Computed values

methylated amorphous SiO2 (a model of SiOCH), with 2.8 Si-CH3 and 1.4 OH per nm², carrying the product of Ru(chd)(CO)3 → Ru(chd)(CO)2* + CO, reaction Ru(chd)(CO)2* + H2 → Ru(chd)(CO)(H2)* + CO, 1.45 nm² cell by ωB97M-V//r²SCAN+rVV10 (remark: not checked against measurements; an approximate top, which may be no true saddle; an unconfirmed saddle; one patch of a glass that a learned potential made; the slab may have a lower form) -> activation barrier (from the adsorbed state) 1.31 eV, transition-state energy (relative to the separated reactants) 1.22 eV
(2×1)-reconstructed Si(100) with OH/H-capped dimers (one of each per dimer), every OH on the same side of the row, etch step (*Si)2(*SiH)Si(OH) + HF(g) + HF(g) → (*Si)2(*SiH)SiF + HF(g) + H2O(g) (HF replacing OH, with a second HF as the proton's relay), cell area 1.18 nm² by HSE06-D3(BJ)//r²SCAN+rVV10 (remark: r2SCAN+rVV10 missed its lab check on barriers; a barrierless path may exist; a higher saddle may lie on the way; the saddle covers only a later part of the step) -> activation barrier (from the adsorbed state) 0.56 eV, transition-state energy (relative to the separated reactants) -0.54 eV, overall barrier (largest rise from any state to a later one, desorption included) 0.80 eV